DFT results

rutile titania in P4₂/mnm, no. 136, gold at the titanium position | DD-RSH-CAM | distance from the Au atom to its nearest neighbour, O (charge +1): 1.97 Å | displacement of the Au atom from the lattice site (charge +1): 0.00 Å | distance from the Au atom to its nearest neighbour, O (charge -1): 1.99 Å | displacement of the Au atom from the lattice site (charge -1): 0.00 Å | distance from the Au atom to its nearest neighbour, O (charge -2): 2.12 Å | displacement of the Au atom from the lattice site (charge -2): 0.00 Å
polar orthorhombic hafnium dioxide in Pca2₁, no. 29, gold at the hafnium position | r2SCAN meta-GGA | distance from the Au atom to its nearest neighbour, O (charge 0): 2.02 Å | displacement of the Au atom from the lattice site (charge 0): 0.26 Å | distance from the Au atom to its nearest neighbour, O (charge -1): 2.00 Å | displacement of the Au atom from the lattice site (charge -1): 0.25 Å | distance from the Au atom to its nearest neighbour, O (charge -2): 2.08 Å | displacement of the Au atom from the lattice site (charge -2): 0.26 Å
ZrO2 in Pca21, interstitial Au | HSE06 hybrid DFT | distance from the Au atom to its nearest neighbour, O (charge +4): 1.96 Å | distance from the Au atom to its nearest neighbour, O (charge +3): 1.95 Å | distance from the Au atom to its nearest neighbour, O (charge +1): 2.08 Å